{"formula": "C15 PuNi2", "case": "(100) surface plane, top layer 2 Ni, then Pu", "xc": "r²SCAN", "work function φ [eV]": 3.85}
{"formula": "monoclinic Ba2Mg3Si4", "sg": "No. 12", "case": "(20-1) surface plane, top layer Mg, then Mg and Si", "xc": "r²SCAN", "work function φ [eV]": 2.83}
{"formula": "orthorhombic EuCuIn4", "sg": "No. 63", "case": "(001) surface plane, top layer half a layer of In, then In and EuCuIn", "xc": "r²SCAN", "work function φ [eV]": 4.15}
{"formula": "cubic Ba3InO", "sg": "No. 221", "case": "(110) surface plane, top layer half a layer of Ba, then BaInO", "xc": "r2SCAN+rVV10", "work function φ [eV]": 2.17}
{"formula": "cubic PrV2Al20", "sg": "No. 227", "case": "(111) surface plane, top layer Pr, then 3 Al", "xc": "r²SCAN", "work function φ [eV]": 3.73}
{"formula": "orthorhombic BaAu2GeTe4", "sg": "No. 23", "case": "(011) surface plane, top layer Te, then Au", "xc": "r2SCAN+rVV10", "work function φ [eV]": 4.92}
{"formula": "shandite-type Co3Sn2S2", "case": "(0001) surface plane, top layer Sn, then S", "xc": "r²SCAN", "work function φ [eV]": 4.65}
{"formula": "tetragonal Ta4CoP", "sg": "No. 124", "case": "(110) surface plane, top layer half a layer of Ta, then Ta and Ta", "xc": "r²SCAN", "work function φ [eV]": 4.05}
{"formula": "L10 VRh", "case": "(001) surface plane, top layer half a layer of Rh, then V", "xc": "r²SCAN", "work function φ [eV]": 4.20}
{"formula": "TaNb4Mo5", "sg": "P4/mmm", "case": "(001) surface, ending in half a plane of Nb over Mo, Nb, Mo, Nb, Mo and Nb", "xc": "r²SCAN", "work function φ [eV]": 3.52}
{"formula": "orthorhombic LaPtGa", "sg": "No. 62", "case": "(001) surface plane, top layer Ga, then Pt", "xc": "r²SCAN", "work function φ [eV]": 3.92}
{"formula": "orthorhombic Hf2AlGe3", "sg": "No. 38", "case": "(102) surface plane, top layer Ge, then Ge and Hf", "xc": "r²SCAN", "work function φ [eV]": 4.66}
{"formula": "colusite Cu13Ge3MoS16", "case": "(111) surface plane, top layer Mo, then 16 S", "xc": "r²SCAN", "work function φ [eV]": 5.78}
{"formula": "antiperovskite Fe3SnC", "case": "(110) surface plane, top layer FeSnC, then 2 Fe", "xc": "r²SCAN", "work function φ [eV]": 4.82}
{"formula": "tetragonal Mn3FeCo4", "sg": "No. 123", "case": "(101) surface plane, top layer Co, then Mn, Co, Mn, Co and Mn", "xc": "r²SCAN", "work function φ [eV]": 3.87}
{"formula": "tetragonal Sc5NiCu4", "sg": "No. 123", "case": "(001) surface plane, top layer Sc, then Ni", "xc": "r²SCAN", "work function φ [eV]": 3.43}
{"formula": "hexagonal ZrOs2", "sg": "No. 194", "case": "(0001) surface plane, top layer half a layer of Zr, then 3 Os", "xc": "r²SCAN", "work function φ [eV]": 3.66}
{"formula": "orthorhombic GdReB4", "sg": "No. 55", "case": "(100) surface plane, top layer B (out of GdReB2), then B, GdReB (out of GdReB2) and B", "xc": "r²SCAN", "work function φ [eV]": 4.21}
{"formula": "tetragonal EuCo2As2", "sg": "No. 139", "case": "(103) surface plane, top layer Co, then As", "xc": "r²SCAN", "work function φ [eV]": 3.91}
{"formula": "tetragonal Sc4SbTe3", "sg": "No. 139", "case": "(101) surface plane, top layer half a layer of ScTe, then ScTe and ScSb", "xc": "r2SCAN+rVV10", "work function φ [eV]": 3.28}
{"formula": "orthorhombic ScNiB4", "sg": "No. 55", "case": "(010) surface plane, top layer B, then B and Sc", "xc": "r²SCAN", "work function φ [eV]": 5.23}
{"formula": "Ca3Tl", "sg": "Fm-3m", "case": "(111) surface, ending in Ca over Tl", "xc": "r²SCAN", "work function φ [eV]": 2.20}
{"formula": "hexagonal LaIr5", "sg": "No. 191", "case": "(0001) surface plane, top layer half a layer of LaIr2, then 3 Ir", "xc": "r²SCAN", "work function φ [eV]": 3.78}
{"formula": "trigonal Pt2Al3", "sg": "No. 164", "case": "(10-10) surface plane, top layer Al, then PtAl", "xc": "r²SCAN", "work function φ [eV]": 3.91}
{"formula": "antiperovskite MgCo3C", "case": "(100) surface plane, top layer Co2C, then MgCo", "xc": "r²SCAN", "work function φ [eV]": 4.83}
{"formula": "tetragonal Ba8Bi4OF2", "sg": "No. 139", "case": "(001) surface plane, top layer Ba, then Bi", "xc": "r2SCAN+rVV10", "work function φ [eV]": 2.33}
{"formula": "orthorhombic Zr4GaN2", "sg": "No. 63", "case": "(001) surface plane, top layer ZrGa, then Zr", "xc": "r²SCAN", "work function φ [eV]": 3.94}
{"formula": "hexagonal Ba4Nb3O12", "sg": "No. 186", "case": "(10-10) surface plane, top layer half a layer of O, then Ba2Nb2O2", "xc": "r²SCAN", "work function φ [eV]": 6.00}
{"formula": "tetragonal Hg4CdTeSe4", "sg": "No. 119", "case": "(101) surface plane, top layer Te, then Hg", "xc": "r2SCAN+rVV10", "work function φ [eV]": 5.38}
{"formula": "orthorhombic CrNiAs2", "sg": "No. 58", "case": "(010) surface plane, top layer 2 As, then Cr2Ni2, 2 As, 2 As and Ni", "xc": "r²SCAN", "work function φ [eV]": 4.94}
{"formula": "hexagonal PrNi5", "sg": "No. 191", "case": "(10-11) surface plane, top layer half a layer of Ni, then Ni and Ni", "xc": "r²SCAN", "work function φ [eV]": 4.21}
{"formula": "orthorhombic NiSbF", "sg": "No. 59", "case": "(010) surface plane, top layer NiSbF, then NiSbF", "xc": "r²SCAN", "work function φ [eV]": 4.96}